First-principles data

Task: estimate the PBEsol result for a neutral platinum antisite on the calcium site (PtCa) (20-fold site) in monoclinic Al$_2$Ca$_3$Pt$_7$ (C2/m, No. 12) (relative to the pure elements, supercell of 36 atoms).
Answer: energy of formation 2.45 eV